Computed values

formula  space group  case  method  remark  magnetic moment per atom [μ_B/atom]  measured
VPt2Se6  C2/m  -  r2SCAN+rVV10  -  0.18  -
Heusler Co2MnGa  Fm-3m  at a pressure of 8 GPa  PBE  -  1.02  Co2MnGa (L21, Fm-3m) at ambient pressure: saturation moment per atom = 1.01 μB (spontaneous magnetisation at 4.2 or 5 K)
GdNi5Ge  P63/mmc  -  PBE+U  -  0.96  -
Bi2CrMnO6  C2/c  -  r2SCAN  -  0.70  -
MgFeF4  Cmmm  -2.25% strain along the [001] axis, no transverse cell relaxation  PBEsol  -  0.67  -
KFeCl3  Pnma  +1.5% biaxial strain in the (010) plane, other dimensions held  PBEsol  -  0.80  -
Mn2FePdNi12  Pmmm  -  PW91  -  1.01  -
ScVSe2Te2  P-6m2  (0001)-plane biaxial strain: -1%  LDA  -  0.12  -
MoReS3Te  P3m1  -  PBE  -  0.06  -
Mn2FeNi  P4/mmm  -2.25% biaxial strain in the (100) plane, other dimensions held  PBE  -  1.77  -
MnTe  Fm-3m  spins alternating (111) planes  PBEsol  -  0.00  -
Mn3Ni3AsP2  P-6  (0001) in-plane biaxial strain of +2.4%, no out-of-plane cell relaxation  PBEsol  -  0.80  -
kappa-carbide Fe3AlC  -  uniaxial [001] strain of +1.5%  r2SCAN  -  1.05  -
PdCo3  P-6m2  -  PBE  -  1.35  -
Co21Ga2C6  Fm-3m  -  PBE  -  0.61  -
Hf6Ni16Sn6Ge  Fm-3m  -  PBE  -  0.00  -
SrLaFe2O6  P4/mmm  ferromagnetic order  LDA  -  0.61  -
KCrAs2S7  C2  -  PBEsol  -  0.27  -
Li4Mn3NiO8  C2/m  -  r2SCAN  -  0.81  -
Nd2CoO4  Fmmm  -  HSE06  not the ground state  0.00  -
VCuCl2F  C2/m  at a pressure of 6 GPa  PBEsol  doubtful: it relaxed to a cell whose proportions differ from the given one's by over 8%  0.00  -
Y3ErNi4Sb4  P-43m  -  PBEsol  -  0.23  -
SFWO (Sr2FeWO6)  P21/c  -  r2SCAN  -  0.00  -
Cu3Au-type MnNi3  -  -  r2SCAN+rVV10  -  1.38  saturation moment per atom = 1.1 μB (Cu3Au type, 0 K, ordered state)
Mn6AlGaC2  P4/mmm  with the lattice vectors of Mn6InGaC2  r2SCAN  -  1.78  -
Mn2FeTe3  R-3c  (0001)-plane biaxial strain: +3%  PBEsol  doubtful  1.47  -
Ta2CrC2  R-3m  -  WC  -  0.27  -
Mn3Fe5  Cmm2  at a pressure of 12 GPa  PBEsol  -  1.51  -
O3-potassium chromium disulfide  -  (0001)-plane biaxial strain: -1.2%  PBEsol  -  0.75  -
NbMoO5  Amm2  with the lattice vectors of VMoO5  PBEsol  -  0.07  -
Sr4V6O13  I-43m  -  PBE+U  -  0.52  -
cubic SrVO3  -  (110)-plane biaxial strain: -1.5%  PW91  doubtful  0.08  -